First-principles data

HSE06 run on Ta2La2SrN6 [#139] finished: theoretical min. direct gap = 0.87 eV, theoretical band gap in the presence of spin-orbit coupling = 0.84 eV
HSE06 run on Mg3Hg2S5 [I-4m2] finished: theoretical min. direct gap = 1.97 eV
HSE06 run on barium hexafluoroplumbate [#166] finished: theoretical min. direct gap = 5.32 eV
r²SCAN+U run on BaCoSiO4 [P63] finished: theoretical min. direct gap = 3.60 eV